Calculated properties

AlH3(N(CH3)3) adsorbed on Co(0001) by detailed balance with unit sticking on rev-vdW-DF2 (remark: this method missed its lab check on binding energies) => base-10 logarithm of the desorption rate constant in s⁻¹ at 200 °C -13.1, base-10 logarithm of the desorption rate constant in s⁻¹ at 300 °C -7.9, base-10 logarithm of the desorption rate constant in s⁻¹ at 400 °C -4.2
Rh(cod)Cp adsorbed on Rh(111), cod: 1,5-cyclooctadiene by detailed balance with unit sticking on optB88-vdW//rev-vdW-DF2 (remark: the same calculation in rev-vdW-DF2 missed its lab check on binding energies) => base-10 logarithm of the desorption rate constant in s⁻¹ at 200 °C 2.0, base-10 logarithm of the desorption rate constant in s⁻¹ at 300 °C 4.8, base-10 logarithm of the desorption rate constant in s⁻¹ at 400 °C 6.6
adsorbed cyclo[CH₂CH₂CH₂CH₂CH₂CH₂] on the Si-terminated Mo₃Si(110) surface by detailed balance with unit sticking on rev-vdW-DF2 (remark: this method missed its lab check on binding energies) => base-10 logarithm of the desorption rate constant in s⁻¹ at 200 °C 10.3, base-10 logarithm of the desorption rate constant in s⁻¹ at 300 °C 11.1, base-10 logarithm of the desorption rate constant in s⁻¹ at 400 °C 11.7
NbF₃ adspecies on the Si termination of NbSi₂(10-12) by detailed balance with unit sticking on rev-vdW-DF2 (remark: this method missed its lab check on binding energies; the surface itself rearranges; some starts fell apart, so it may be short-lived) => base-10 logarithm of the desorption rate constant in s⁻¹ at 200 °C -17.3, base-10 logarithm of the desorption rate constant in s⁻¹ at 300 °C -11.0, base-10 logarithm of the desorption rate constant in s⁻¹ at 400 °C -6.6
adsorbed WO₃ on W(110) by detailed balance with unit sticking on r²SCAN+rVV10//rev-vdW-DF2 (remark: the same calculation in rev-vdW-DF2 missed its lab check on binding energies) => base-10 logarithm of the desorption rate constant in s⁻¹ at 200 °C -52.9, base-10 logarithm of the desorption rate constant in s⁻¹ at 300 °C -40.7, base-10 logarithm of the desorption rate constant in s⁻¹ at 400 °C -32.1
CH₃(ads) on hex. MoSi₂(10-11) (Si-term.) by detailed balance with unit sticking on optB88-vdW//rev-vdW-DF2 (remark: the same calculation in rev-vdW-DF2 missed its lab check on binding energies) => base-10 logarithm of the desorption rate constant in s⁻¹ at 200 °C -8.3, base-10 logarithm of the desorption rate constant in s⁻¹ at 300 °C -4.1, base-10 logarithm of the desorption rate constant in s⁻¹ at 400 °C -1.1
CH₃C(CH₂)CH₃/t-WSi₂(112) (Si-terminated) by detailed balance with unit sticking on r²SCAN+rVV10//rev-vdW-DF2 (remark: the same calculation in rev-vdW-DF2 missed its lab check on binding energies) => base-10 logarithm of the desorption rate constant in s⁻¹ at 200 °C 3.5, base-10 logarithm of the desorption rate constant in s⁻¹ at 300 °C 6.0, base-10 logarithm of the desorption rate constant in s⁻¹ at 400 °C 7.7
CH₃CH(CH₃)NH₂ adspecies on the Si termination of CoSi₂(111) by detailed balance with unit sticking on RPBE//rev-vdW-DF2 (remark: the same calculation in rev-vdW-DF2 missed its lab check on binding energies) => base-10 logarithm of the desorption rate constant in s⁻¹ at 200 °C 12.8, base-10 logarithm of the desorption rate constant in s⁻¹ at 300 °C 13.5, base-10 logarithm of the desorption rate constant in s⁻¹ at 400 °C 13.9
PhEt adsorbed on Mo(321), PhEt: ethylbenzene by detailed balance with unit sticking on r²SCAN+rVV10//rev-vdW-DF2 (remark: the same calculation in rev-vdW-DF2 missed its lab check on binding energies) => base-10 logarithm of the desorption rate constant in s⁻¹ at 200 °C -14.1, base-10 logarithm of the desorption rate constant in s⁻¹ at 300 °C -8.4, base-10 logarithm of the desorption rate constant in s⁻¹ at 400 °C -4.5
atomic I adsorbed on Si-terminated PtSi(011) (axes b < a < c) by detailed balance with unit sticking on r²SCAN+rVV10//rev-vdW-DF2 (remark: the same calculation in rev-vdW-DF2 missed its lab check on binding energies) => base-10 logarithm of the desorption rate constant in s⁻¹ at 200 °C -16.3, base-10 logarithm of the desorption rate constant in s⁻¹ at 300 °C -11.0, base-10 logarithm of the desorption rate constant in s⁻¹ at 400 °C -7.3
adsorbed HCN on Ni/Si-terminated NiSi(111) by detailed balance with unit sticking on optB88-vdW//rev-vdW-DF2 (remark: the same calculation in rev-vdW-DF2 missed its lab check on binding energies) => base-10 logarithm of the desorption rate constant in s⁻¹ at 200 °C -3.9, base-10 logarithm of the desorption rate constant in s⁻¹ at 300 °C -0.1, base-10 logarithm of the desorption rate constant in s⁻¹ at 400 °C 2.5
C₂H₆ on Si-terminated TiSi(210) (b < c < a setting) by detailed balance with unit sticking on r²SCAN+rVV10//rev-vdW-DF2 (remark: the same calculation in rev-vdW-DF2 missed its lab check on binding energies) => base-10 logarithm of the desorption rate constant in s⁻¹ at 200 °C 11.0, base-10 logarithm of the desorption rate constant in s⁻¹ at 300 °C 11.6, base-10 logarithm of the desorption rate constant in s⁻¹ at 400 °C 12.0
adsorbed HfBr₃ on Hf/N-terminated HfN(100) by detailed balance with unit sticking on RPBE//rev-vdW-DF2 (remark: the same calculation in rev-vdW-DF2 missed its lab check on binding energies) => base-10 logarithm of the desorption rate constant in s⁻¹ at 200 °C -9.2, base-10 logarithm of the desorption rate constant in s⁻¹ at 300 °C -4.5, base-10 logarithm of the desorption rate constant in s⁻¹ at 400 °C -1.2
Zn(C2H5)2 adsorbed on Ir(111) by detailed balance with unit sticking on r²SCAN+rVV10//rev-vdW-DF2 (remark: the same calculation in rev-vdW-DF2 missed its lab check on binding energies; some starts fell apart, so it may be short-lived) => base-10 logarithm of the desorption rate constant in s⁻¹ at 200 °C -8.1, base-10 logarithm of the desorption rate constant in s⁻¹ at 300 °C -3.5, base-10 logarithm of the desorption rate constant in s⁻¹ at 400 °C -0.3
cyclic fragment cyclo[CH(SiCl₃)CHCHCHCH] on Ru/Si-terminated RuSi(110) with CsCl-type structure by detailed balance with unit sticking on rev-vdW-DF2 (remark: this method missed its lab check on binding energies) => base-10 logarithm of the desorption rate constant in s⁻¹ at 200 °C 4.4, base-10 logarithm of the desorption rate constant in s⁻¹ at 300 °C 6.9, base-10 logarithm of the desorption rate constant in s⁻¹ at 400 °C 8.7
adsorbed AlF₂I on the Al-terminated γ-TiAl(110) surface by detailed balance with unit sticking on RPBE//rev-vdW-DF2 (remark: the same calculation in rev-vdW-DF2 missed its lab check on binding energies) => base-10 logarithm of the desorption rate constant in s⁻¹ at 200 °C 1.4, base-10 logarithm of the desorption rate constant in s⁻¹ at 300 °C 4.2, base-10 logarithm of the desorption rate constant in s⁻¹ at 400 °C 6.1
CH₃C(CH₃)NH/ε-TaN(10-11) (N-terminated surface) by detailed balance with unit sticking on r²SCAN+rVV10//rev-vdW-DF2 (remark: the same calculation in rev-vdW-DF2 missed its lab check on binding energies) => base-10 logarithm of the desorption rate constant in s⁻¹ at 200 °C -16.2, base-10 logarithm of the desorption rate constant in s⁻¹ at 300 °C -10.2, base-10 logarithm of the desorption rate constant in s⁻¹ at 400 °C -5.9
cyclo[C(CH₂)CHCHCHCH](ads) on Ru(0001) by detailed balance with unit sticking on optB88-vdW//rev-vdW-DF2 (remark: the same calculation in rev-vdW-DF2 missed its lab check on binding energies) => base-10 logarithm of the desorption rate constant in s⁻¹ at 200 °C -19.8, base-10 logarithm of the desorption rate constant in s⁻¹ at 300 °C -13.1, base-10 logarithm of the desorption rate constant in s⁻¹ at 400 °C -8.5
Al(N(CH₃)₂)(CH₃)₂/Al₃Ti(110) (Al-terminated) by detailed balance with unit sticking on r²SCAN+rVV10//rev-vdW-DF2 (remark: the same calculation in rev-vdW-DF2 missed its lab check on binding energies; some starts fell apart, so it may be short-lived) => base-10 logarithm of the desorption rate constant in s⁻¹ at 200 °C 0.1, base-10 logarithm of the desorption rate constant in s⁻¹ at 300 °C 3.5, base-10 logarithm of the desorption rate constant in s⁻¹ at 400 °C 5.8
cyclo[CH2CH2CH2CH2CH2CH2] adsorbed on Si-terminated Mo5Si3(110) by detailed balance with unit sticking on optB88-vdW//rev-vdW-DF2 (remark: the same calculation in rev-vdW-DF2 missed its lab check on binding energies) => base-10 logarithm of the desorption rate constant in s⁻¹ at 200 °C 9.2, base-10 logarithm of the desorption rate constant in s⁻¹ at 300 °C 10.2, base-10 logarithm of the desorption rate constant in s⁻¹ at 400 °C 10.8
HCl adsorbed on Si-terminated ZrSi2(021) (axes c < a < b) by detailed balance with unit sticking on optB88-vdW//rev-vdW-DF2 (remark: the same calculation in rev-vdW-DF2 missed its lab check on binding energies; some starts fell apart, so it may be short-lived) => base-10 logarithm of the desorption rate constant in s⁻¹ at 200 °C 12.5, base-10 logarithm of the desorption rate constant in s⁻¹ at 300 °C 12.8, base-10 logarithm of the desorption rate constant in s⁻¹ at 400 °C 13.0
Hacac(ads) on Cu(111), Hacac: acetylacetone (enol) by detailed balance with unit sticking on rev-vdW-DF2 (remark: this method missed its lab check on binding energies) => base-10 logarithm of the desorption rate constant in s⁻¹ at 200 °C 10.8, base-10 logarithm of the desorption rate constant in s⁻¹ at 300 °C 11.7, base-10 logarithm of the desorption rate constant in s⁻¹ at 400 °C 12.3
SiBr3N(CH3)2 adsorbed on Si-terminated C54-TiSi2(111) by detailed balance with unit sticking on optB88-vdW//rev-vdW-DF2 (remark: the same calculation in rev-vdW-DF2 missed its lab check on binding energies) => base-10 logarithm of the desorption rate constant in s⁻¹ at 200 °C 9.8, base-10 logarithm of the desorption rate constant in s⁻¹ at 300 °C 11.2, base-10 logarithm of the desorption rate constant in s⁻¹ at 400 °C 12.2
CH3CHCHC(CH3)O adsorbed on Al/Ir-terminated IrAl(110) by detailed balance with unit sticking on optB88-vdW//rev-vdW-DF2 (remark: the same calculation in rev-vdW-DF2 missed its lab check on binding energies) => base-10 logarithm of the desorption rate constant in s⁻¹ at 200 °C 0.3, base-10 logarithm of the desorption rate constant in s⁻¹ at 300 °C 3.6, base-10 logarithm of the desorption rate constant in s⁻¹ at 400 °C 5.9